First-principles data

[dielectric-dependent PBE0] a-HfZnO₃ on 4H-SiC (remark: a learned potential made the glass): calculated band gap of the dielectric = 5.010 eV
[r2SCAN with hybrid band edges] a-Dy₀.₆In₀.₄O₁.₅ on 4H-SiC (remark: a learned potential made the glass; this method failed a lab check: barrier for electrons; 4f levels left out): conduction-band offset ΔEc (barrier for electrons) = -1.021 eV
[r2SCAN+rVV10 with HSE06 band edges] Fm-3m SrSe(100) on F-43m GaP(100): Ev(SrSe) - Ev(GaP) = -0.78 eV, Ec(SrSe) - Ec(GaP) = -0.06 eV
[r2SCAN+rVV10] Ti₂O₃ (0001) [R3̄c] grown on MnPS₃ (001) [C2/m] (remark: this method failed a lab check: work of separation): interface separation energy = 1.69 J/m²
[r2SCAN+rVV10 with HSE06 band edges] MoB (001) [I4₁/amd]/RaF₂ (110) [Fm3̄m] stack (remark: this method failed a lab check: a barrier's change between two metals on one substrate): n-type SBH = 2.59 eV, p-type SBH = 5.21 eV
[r2SCAN+rVV10] Ti₃AlC (100) [Pm3̄m] grown on YF₃ (010) [Pnma] (remark: this method failed a lab check: work of separation): interface separation energy = 0.80 J/m²
[r2SCAN+rVV10] Ni₃P (110) [I4̄] grown on PbTiO₃ (100) [P4mm]: shortest interatomic distance across the interface = 1.95 Å, interface dipole = 0.62 eV
[r2SCAN+rVV10] Hf₃Te₂ (001) [I4/mmm] grown on HfO₂ (001) [P4₂/nmc] (remark: this method failed a lab check: work of separation): interface separation energy = 0.52 J/m²
[r2SCAN+rVV10] Ni₃Se₂ (011̄2) [R32] grown on GaF₃ (101̄4) [R3̄c]: shortest interatomic distance across the interface = 1.95 Å, interface dipole = -2.22 eV
[r2SCAN+rVV10 with HSE06 band edges] WO₃ (001) [P4/nmm]/SrTe (100) [Fm3̄m] heterojunction: Ev(WO₃) - Ev(SrTe) = -2.41 eV, Ec(WO₃) - Ec(SrTe) = -2.94 eV
[r2SCAN+rVV10 with HSE06 band edges] GeTe (111) [Fm3̄m]/InSe (0001) [P6₃/mmc] heterojunction: Ev(GeTe) - Ev(InSe) = 1.27 eV, Ec(GeTe) - Ec(InSe) = 0.43 eV
[r2SCAN+rVV10 with HSE06 band edges] Nb₃B₄ (001) [Immm]/LaSF (001) [P4/nmm] stack (remark: this method failed a lab check: a barrier's change between two metals on one substrate): n-type SBH = -0.15 eV, p-type SBH = 2.50 eV
[dielectric-dependent PBE0] a-Tb₀.₈Si₀.₂O₁.₆ on SiGe (remark: a learned potential made the glass; this method failed its lab check; 4f levels left out): calculated band gap of the dielectric = 6.042 eV
[r²SCAN] Cd electrode on a-HfO₂ (remark: a learned potential made the glass; this method failed a lab check: effective work function on HfO₂): effective metal work function = 3.866 eV
[r2SCAN+rVV10] PdSe₂ monolayer contacted by TaC (100) (remark: the sheet didn't stay whole): unrelaxed work of adhesion = 1.352 J/m², equilibrium interlayer distance deq = 2.708 Å, contact work function = 3.680 eV, ΔE_vac on adding the sheet = 1.108 eV
[HSE06 with spin–orbit coupling] InₓAl₁₋ₓP (x = 0.5)/GaAs₁₋ₓPₓ (x = 0.0625) heterostructure (substrate: AlAs₀.₇₅P₀.₂₅(001)): Ec(GaAs₀.₉₃₇₅P₀.₀₆₂₅) - Ec(In₀.₅Al₀.₅P) = -0.070 eV, Ev(In₀.₅Al₀.₅P) - Ev(GaAs₀.₉₃₇₅P₀.₀₆₂₅) = -0.736 eV, calculated bandgap of In₀.₅Al₀.₅P = 2.213 eV, calculated bandgap of GaAs₀.₉₃₇₅P₀.₀₆₂₅ = 1.406 eV
[r2SCAN+rVV10] film of Sb (0001) on V-terminated V₂AlC (0001): work of interfacial separation per unit area = 2.02 J/m², adhesion work (no more than twice the surface energy of the metal) = 0.60 J/m², equilibrium contact angle = 0 deg, interlayer distance at the interface = 2.30 Å
[r²SCAN] YGe on top of AlAs (110): interfacial energy γ = -0.40 J/m²
[r2SCAN+rVV10 with HSE06 band edges] Fm-3m LaMg3(111) on P6322 BaAl2O4(0001) (remark: this method failed a lab check: a barrier's change between two metals on one substrate): n-type SBH = 0.48 eV, p-type SBH = 5.16 eV
[r2SCAN+rVV10] P63mc CdSe(10-10) on I41/a BaWO4(101): interface separation energy = 0.48 J/m², shortest interatomic distance across the interface = 2.27 Å, interface dipole = 1.77 eV
[r²SCAN] ZrBi on top of SiGe (001): interfacial energy γ = 0.85 J/m²
[r2SCAN+rVV10] PtSi (101) [Pnma] grown on CaAgP (101̄0) [P6̄2m] (remark: this method failed a lab check: work of separation): interface separation energy = 2.12 J/m²
[HSE06 with spin–orbit coupling] In0.375Al0.625Sb/InAs on InAs(110): Ec(InAs) - Ec(In₀.₃₇₅Al₀.₆₂₅Sb) = -1.097 eV, Ev(In₀.₃₇₅Al₀.₆₂₅Sb) - Ev(InAs) = 0.567 eV, calculated bandgap of In₀.₃₇₅Al₀.₆₂₅Sb = 0.830 eV, calculated bandgap of InAs = 0.300 eV
[r2SCAN+rVV10] LaRh₂ (111) [Fd3̄m] grown on Ta₂O₅ (100) [C2/c]: shortest interatomic distance across the interface = 2.18 Å, interface dipole = -1.52 eV
[r²SCAN] PtBi on top of 4H-SiC (0001̄): interfacial energy γ = 0.76 J/m²
[r2SCAN+rVV10 with HSE06 band edges] Rb₂PtCl₆ (110) [Fm3̄m]/Ag₃PS₄ (100) [Pmn2₁] heterojunction: Ev(Rb₂PtCl₆) - Ev(Ag₃PS₄) = -2.11 eV, Ec(Rb₂PtCl₆) - Ec(Ag₃PS₄) = -1.39 eV
[r2SCAN+rVV10 with HSE06 band edges] MoₓW₁₋ₓSe₂ (x = 0.5)/PtSSe van der Waals heterostructure (remark: this method failed a lab check: barrier for holes): Ev(PtSSe) - Ev(Mo₀.₅W₀.₅Se₂) = -0.541 eV
[r2SCAN with HSE06 band edges] TaAl₃ on top of GaAs (001) (remark: this method failed its lab check): n-type SBH = 0.30 eV, p-type SBH = 0.92 eV
[r2SCAN with HSE06 band edges] Rh on top of AlAs (001) (remark: this method failed a lab check: a barrier's change between two contacts on one III–V crystal; this method failed a lab check: a barrier's change between two nitrides or other such compounds on Si or Ge): n-type SBH = 1.11 eV, p-type SBH = 0.88 eV
[r2SCAN+rVV10] Ti₅Te₄ (100) [I4/m] grown on GaSb (110) [F4̄3m]: shortest interatomic distance across the interface = 2.73 Å, interface dipole = -0.71 eV
[r2SCAN with HSE06 band edges] Nb₄N₅ on top of 4H-SiC (0001̄) (remark: this method failed its lab check): n-type SBH = 1.94 eV, p-type SBH = 1.20 eV
[r2SCAN+rVV10] P-3m1 MgCl2(0001) on F-43m CdTe(110): interface separation energy = 0.14 J/m², shortest interatomic distance across the interface = 3.76 Å, interface dipole = -0.07 eV